DFT results

ZrTa5 (Cmmm) / r2SCAN meta-GGA / hyperbolic bandwidth: 0.00 eV / avg. Im ε_inter for λ from 800 to 2500 nm: 24